## MoV$_{2}$C (Cmcm)
DFT (PBEsol) results
D(E) averaged from about 0.2 eV below to about 0.2 eV above E$_{F}$: 0.515 states/eV per atom